Computed values

Calculations on an Al-site vacancy next to Ge incorporated on the Al sublattice (V_Al–Ge_Al) in corundum (alumina) (charge 0, spin 1, about C1 symmetry, nucleus: Al with 6 O at 1.82 to 2.00 Å, 1.93 Å from the atom with the most spin) with DFT-HSE06 (remark: the ground state is unsure) yield a quadrupole coupling eQVzz/h of ²⁷Al of 3.36 MHz, a field-gradient asymmetry η of 0.58, a net spin on the atom (in its Voronoi cell) of -0.006 electrons, a net s spin on the atom (in its PAW sphere) of -0.003 electrons, a net p spin on the atom (in its PAW sphere) of -0.004 electrons and a net d spin on the atom (in its PAW sphere) of -0.001 electrons.